DFT results

Q: What does PET-OMat-S (machine-learned potential) give for orthorhombic Pb2BiTaO6 (Amm2, #38) ((100) plane strained biaxially by +1.5%)?
A: The mean atomic volume is 18.3 Å³ per atom.